Compound	Space group	System	Functional	Remark	Result
ordered Hf0.5Zr0.5O2	Pc, no. 7	complex of a Ta-for-Hf substitution and an Y-for-Zr substitution (TaHf–YZr), polar orthorhombic phase, Hf and Zr in alternate (001) planes, charge +1, spin 1/2, about C1 symmetry, nucleus: O with 2 Hf at 2.05 to 2.28 Å and 1 Zr at 2.17 Å, 2.39 Å from the atom with the most spin	HSE06 hybrid DFT	a lower, rearranged state exists	a_iso(¹⁷O) -35.2 MHz; uniaxial hyperfine constant b of the oxygen-17 nucleus (A∥ = a + 2b) -41.9 MHz; ¹⁷O C_Q -4.15 MHz; EFG asymmetry (V_xx − V_yy)/V_zz 0.46; ∫(ρ↑ − ρ↓) dV over the atom's Voronoi cell 0.254 electrons; atomic s spin population ρ_s (PAW sphere) 0.006 electrons
zirconium silicate	I4_1/amd, no. 141	interstitial H (H_i), charge 0, spin 1/2, about C1 symmetry, nucleus: O with 1 H at 0.99 Å, 1 Si at 1.69 Å and 2 Zr at 2.32 to 2.46 Å, 2.32 Å from the atom with the most spin	PBEsol on HSE06 geometries	this charge is never the stable one	a_iso(¹⁷O) 3.27 MHz; uniaxial hyperfine constant b of the oxygen-17 nucleus (A∥ = a + 2b) -0.98 MHz; ¹⁷O C_Q -5.32 MHz; ∫(ρ↑ − ρ↓) dV over the atom's Voronoi cell 0.022 electrons
corundum (alumina)	-	Rh-for-Al substitution (RhAl), charge -3, spin 1/2, about C1 symmetry, nucleus: O with 3 Al at 1.78 to 1.88 Å, 2.56 Å from the atom with the most spin	HSE06 hybrid DFT	this charge is never the stable one	a_iso(¹⁷O) -17.1 MHz; uniaxial hyperfine constant b of the oxygen-17 nucleus (A∥ = a + 2b) -3.29 MHz; ¹⁷O C_Q 2.95 MHz; EFG asymmetry (V_xx − V_yy)/V_zz 0.67; ∫(ρ↑ − ρ↓) dV over the atom's Voronoi cell 0.023 electrons; atomic s spin population ρ_s (PAW sphere) 0.002 electrons
ferroelectric orthorhombic hafnium oxide	-	complex of a F-for-O substitution and a Sc-for-Hf substitution (FO–ScHf), charge -1, spin 1/2, on the O site with 3 Hf at a mean 2.10 Å, about C1 symmetry, nucleus: O with 4 Hf at 2.11 to 2.25 Å, 2.25 Å from the atom with the most spin	r2SCAN on HSE06 geometries	this charge is never the stable one; the electron may be partly the host's own; in a test radical the isotropic part was over 25% off the all-electron value	a_iso(¹⁷O) -19.3 MHz; uniaxial hyperfine constant b of the oxygen-17 nucleus (A∥ = a + 2b) -6.94 MHz
m-zirconia	-	Y-for-Zr substitution (YZr), charge +1, spin 1, about C1 symmetry, nucleus: O with 2 Zr at 2.17 to 2.20 Å and 1 Y at 2.37 Å, with the most spin	PBEsol on HSE06 geometries	a lower, rearranged state exists	a_iso(¹⁷O) -9.65 MHz; uniaxial hyperfine constant b of the oxygen-17 nucleus (A∥ = a + 2b) -39.9 MHz; ¹⁷O C_Q -9.02 MHz; ∫(ρ↑ − ρ↓) dV over the atom's Voronoi cell 0.545 electrons
A-lanthanum oxide	-	complex of a Zr-for-La substitution and an O vacancy (ZrLa–VO), charge +2, spin 1/2, on the O site with 4 La at a mean 2.39 Å, about C3v symmetry, nucleus: O with 1 Zr at 2.14 Å and 3 La at 2.40 to 2.49 Å, 2.4 Å from the atom with the most spin, mean of 3 alike	r2SCAN on HSE06 geometries	in a test radical the isotropic part was over 25% off the all-electron value	a_iso(¹⁷O) -4.60 MHz; uniaxial hyperfine constant b of the oxygen-17 nucleus (A∥ = a + 2b) -1.47 MHz
hafnon (hafnium silicate)	-	complex of a B-for-Si substitution and an O vacancy (BSi–VO), charge +2, spin 1/2, about Cs symmetry, nucleus: O with 1 B at 1.34 Å and 2 Hf at 2.19 to 2.31 Å, 2.39 Å from the atom with the most spin, mean of 2 alike	HSE06 hybrid DFT	-	a_iso(¹⁷O) -4.63 MHz; uniaxial hyperfine constant b of the oxygen-17 nucleus (A∥ = a + 2b) -11.7 MHz; ¹⁷O C_Q -3.22 MHz; EFG asymmetry (V_xx − V_yy)/V_zz 0.40; ∫(ρ↑ − ρ↓) dV over the atom's Voronoi cell 0.065 electrons; atomic s spin population ρ_s (PAW sphere) 0.001 electrons
β-Ga2O3	C2/m	Ca on Ga's site next to a vacancy of O, charge 0, spin 1/2, on the O site with 3 Ga at a mean 1.91 Å and the Ga site with 6 O at a mean 2.00 Å, about C1 symmetry, nucleus: O with 3 Ga at 1.85 to 1.97 Å, 3.28 Å from the atom with the most spin	r2SCAN on HSE06 geometries	this charge is never the stable one; in a test radical the isotropic part was over 25% off the all-electron value	a_iso(¹⁷O) -15.8 MHz; uniaxial hyperfine constant b of the oxygen-17 nucleus (A∥ = a + 2b) -2.37 MHz
α-quartz SiO2	P3221	interstitial K, charge 0, spin 1/2, about C1 symmetry, nucleus: O with 2 Si at 1.60 to 1.62 Å, 3.32 Å from the atom with the most spin	PBEsol on HSE06 geometries	this charge is never the stable one	a_iso(¹⁷O) -11.0 MHz; uniaxial hyperfine constant b of the oxygen-17 nucleus (A∥ = a + 2b) -0.71 MHz; ¹⁷O C_Q -5.16 MHz; ∫(ρ↑ − ρ↓) dV over the atom's Voronoi cell 0.014 electrons
rutile (titanium dioxide)	-	Ir-for-Ti substitution (IrTi), charge +1, spin 1, about D2h symmetry, nucleus: O with 3 Ti at 1.88 to 1.99 Å, 5.39 Å from the atom with the most spin, mean of 4 alike	DD-PBE0 on HSE06 geometries	-	a_iso(¹⁷O) -0.24 MHz; uniaxial hyperfine constant b of the oxygen-17 nucleus (A∥ = a + 2b) -0.39 MHz; ∫(ρ↑ − ρ↓) dV over the atom's Voronoi cell 0.005 electrons
rock-salt magnesium oxide	-	complex of a Sc-for-Mg substitution and a Ti-for-Mg substitution (ScMg–TiMg), charge 0, spin 3/2, about C2v symmetry, nucleus: O with 5 Mg at 2.09 to 2.12 Å and 1 Sc at 2.22 Å, 4.59 Å from the atom with the most spin, mean of 2 alike	HSE06 hybrid DFT	-	a_iso(¹⁷O) 0.11 MHz; uniaxial hyperfine constant b of the oxygen-17 nucleus (A∥ = a + 2b) -0.34 MHz; ¹⁷O C_Q -0.24 MHz; EFG asymmetry (V_xx − V_yy)/V_zz 0.17; ∫(ρ↑ − ρ↓) dV over the atom's Voronoi cell 0.012 electrons; p contribution to the site's PAW-sphere spin magnetisation 0.003 electrons
c-indium oxide	-	complex of a Hf-for-In substitution and a Zn-for-In substitution (HfIn–ZnIn), charge +1, spin 1/2, on the In site with 6 O at a mean 2.19 Å and the In site with 6 O at a mean 2.19 Å, about C1 symmetry, nucleus: O with 1 Zn at 2.06 Å and 3 In at 2.24 to 2.34 Å, 2.6 Å from the atom with the most spin	r2SCAN on HSE06 geometries	a lower, rearranged state exists; in a test radical the isotropic part was over 25% off the all-electron value	a_iso(¹⁷O) -56.2 MHz; uniaxial hyperfine constant b of the oxygen-17 nucleus (A∥ = a + 2b) -50.6 MHz
4H-SiC	P63mc	Mg on Si's site next to interstitial O, 4H polytype, charge +1, spin 1/2, on the quasi-cubic site of Si, about C1 symmetry, nucleus: O with 1 C at 1.31 Å, 1 Si at 1.70 Å and 1 Mg at 1.99 Å, part of the defect, 2.96 Å from the atom with the most spin	PBEsol on HSE06 geometries	rough, as it's sensitive to the k-mesh	a_iso(¹⁷O) -0.98 MHz; uniaxial hyperfine constant b of the oxygen-17 nucleus (A∥ = a + 2b) -0.62 MHz
cubic yttrium oxide	-	Fe-for-Y substitution (FeY), charge -2, spin 3/2, on the Y site with 6 O at a mean 2.28 Å, about C1 symmetry, nucleus: O with 4 Y at 2.22 to 2.29 Å, 3.72 Å from the atom with the most spin	r2SCAN on HSE06 geometries	in a test radical the isotropic part was over 25% off the all-electron value	a_iso(¹⁷O) 3.64 MHz; uniaxial hyperfine constant b of the oxygen-17 nucleus (A∥ = a + 2b) 0.65 MHz